DFT-r2SCAN predicts that a defect pair of a C interstitial and Au on a lattice site in silicon (charge -2, Cs symmetry, local vibrational mode: the 2nd highest of 2) has a harmonic wavenumber ν̃ of 705 1/cm, a harmonic mode frequency ω (64-site supercell, Brillouin zone sampled at one point) of 701 1/cm, a harmonic vibrational wavenumber after ¹²C → ¹³C isotopic substitution of the defect's C of 686 1/cm and an ω_harm (²⁸Si → ³⁰Si at one Si 1.82 Å from defect C) of 701 1/cm.

r²SCAN+rVV10 predicts that a loss peak (mostly the O-H stretch of OH bonded to Si; the higher in wavenumber of 2 such) in the infrared difference spectrum (after less before, reacting groups only, field normal to the surface, 20 cm-1 line width) of the step O-H* + SiH2I2 → O-SiH2I* + HI on a-SiO2 surface at a coverage of 4.1 OH/nm² (1.5 nm² surface cell) (remark: such values missed their lab check in r2SCAN+rVV10; one small patch, and a learned potential made the glass; the product may have lower forms) has a band position (harmonic approximation) of 3861 1/cm.